DFT results

PbZn4Sn3O12 (R3c) was studied in r2SCAN+rVV10, where its theoretical density equals 7.41 g/cm3, its energy relative to competing phases equals 25 meV per atom and its cohesive energy E_c equals 4.40 eV atom⁻¹.

Within r2SCAN meta-GGA, RbIr2Ge2 (I4/mmm) is found to have a theoretical density of 9.02 g/cm3, a cohesive energy E_c of 4.87 eV atom⁻¹ and a total DOS at the Fermi energy of 0.39 per eV per atom.

Ga2UO6 (Cm) was studied in r2SCAN+rVV10, where its theoretical density equals 7.26 g/cm3 and its cohesive energy E_c equals 5.77 eV atom⁻¹.

InMg2AgTe4 (P21/m) was studied in r2SCAN meta-GGA, where its theoretical density equals 5.38 g/cm3, its energy relative to competing phases equals 135 meV per atom and its cohesive energy E_c equals 2.80 eV atom⁻¹.

BPSe2S2 (P1) was studied in r2SCAN+rVV10, where its theoretical density equals 3.54 g/cm3 and its cohesive energy E_c equals 3.81 eV atom⁻¹.

Within r2SCAN meta-GGA, MgYGeI (P3m1) is found to have a theoretical density of 4.09 g/cm3 and a cohesive energy E_c of 3.53 eV atom⁻¹.

SnHgCl6 (R-3) was studied in r2SCAN+rVV10, where its theoretical density equals 4.47 g/cm3, its energy relative to competing phases equals 25 meV per atom and its cohesive energy E_c equals 2.54 eV atom⁻¹.

Within r2SCAN meta-GGA, NiThSi3 (I4mm) is found to have a theoretical density of 7.57 g/cm3, an energy relative to competing phases of 83 meV per atom, a cohesive energy E_c of 5.53 eV atom⁻¹ and a total DOS at the Fermi energy of 0.40 per eV per atom.

Within r2SCAN meta-GGA, GaKF4 (P4/mmm) is found to have a theoretical density of 3.42 g/cm3 and a cohesive energy E_c of 4.18 eV atom⁻¹.

Within GGA-PBE, NiBaP (P63/mmc) is found to have a theoretical density of 5.65 g/cm3, a cohesive energy E_c of 4.16 eV atom⁻¹ and a total DOS at the Fermi energy of 0.82 per eV per atom.

Within r2SCAN+rVV10, TlGeS (P-3m1) is found to have a theoretical density of 6.24 g/cm3, an energy relative to competing phases of 89 meV per atom and a cohesive energy E_c of 3.45 eV atom⁻¹.

ZrNi4In (F-43m) was studied in r2SCAN meta-GGA, where its theoretical density equals 9.06 g/cm3, its energy relative to competing phases equals -13 meV per atom, its cohesive energy E_c equals 4.83 eV atom⁻¹ and its total DOS at the Fermi energy equals 0.79 per eV per atom.

CuHfSiAs (P4/nmm) was studied in r2SCAN meta-GGA, where its theoretical density equals 9.03 g/cm3, its energy relative to competing phases equals 12 meV per atom, its cohesive energy E_c equals 5.04 eV atom⁻¹ and its total DOS at the Fermi energy equals 0.15 per eV per atom.

Within r2SCAN meta-GGA, Na13C6H6Cl13 (Cccm) is found to have a theoretical density of 2.16 g/cm3, an energy relative to competing phases of 36 meV per atom and a cohesive energy E_c of 3.83 eV atom⁻¹.

Within GGA-PBE, Ru2Co3Y2B4 (Fmmm) is found to have a theoretical density of 7.27 g/cm3, an energy relative to competing phases of 41 meV per atom, a cohesive energy E_c of 6.11 eV atom⁻¹ and a total DOS at the Fermi energy of 0.53 per eV per atom.

Pd2YCa (P1) was studied in r2SCAN meta-GGA, where its theoretical density equals 6.06 g/cm3, its cohesive energy E_c equals 4.35 eV atom⁻¹ and its total DOS at the Fermi energy equals 0.368 per eV per atom.

Nb2KS4 (Pmm2) was studied in r2SCAN meta-GGA, where its theoretical density equals 3.68 g/cm3, its energy relative to competing phases equals -58 meV per atom, its cohesive energy E_c equals 5.10 eV atom⁻¹ and its total DOS at the Fermi energy equals 0.38 per eV per atom.

TaAg3S4 (I-42m) was studied in r2SCAN+rVV10, where its theoretical density equals 6.12 g/cm3 and its cohesive energy E_c equals 4.28 eV atom⁻¹.

Within r2SCAN meta-GGA, VNa3OS3 (R3m) is found to have a theoretical density of 2.42 g/cm3, an energy relative to competing phases of 54 meV per atom and a cohesive energy E_c of 3.97 eV atom⁻¹.

Within r2SCAN+rVV10, YbCs2I2Br2 (Cmmm) is found to have a theoretical density of 4.80 g/cm3, an energy relative to competing phases of 73 meV per atom and a cohesive energy E_c of 3.30 eV atom⁻¹.

Np2N2Se (P-3m1) was studied in r2SCAN meta-GGA, where its theoretical density equals 10.83 g/cm3, its energy relative to competing phases equals -116 meV per atom and its cohesive energy E_c equals 5.95 eV atom⁻¹.

Li5NBr2 (Immm) was studied in r2SCAN meta-GGA, where its theoretical density equals 2.52 g/cm3, its energy relative to competing phases equals -13 meV per atom and its cohesive energy E_c equals 3.04 eV atom⁻¹.

Within r2SCAN meta-GGA, ZnIr2Ni (I-4m2) is found to have a theoretical density of 16.17 g/cm3, an energy relative to competing phases of 58 meV per atom, a cohesive energy E_c of 5.17 eV atom⁻¹ and a total DOS at the Fermi energy of 0.58 per eV per atom.

Within r2SCAN meta-GGA, ErNiC2 (Amm2) is found to have a theoretical density of 8.85 g/cm3, an energy relative to competing phases of -70 meV per atom and a total DOS at the Fermi energy of 0.24 per eV per atom.